formula	symmetry	system	functional	lattice parameter a [Å]	c-axis lattice parameter [Å]	volumetric mass density [g cm⁻³]	mean nearest-neighbour (NN) spacing [Å]	shortest center-to-vertex distance in the Sn coordination polyhedron [Å]	longest Sn–neighbour distance in the first coordination sphere [Å]
Co7FeSnTa3	R3m, rhombohedral	at 3 gigapascals	DFT (PBEsol)	4.728	22.85	12.73	2.453	2.753	2.905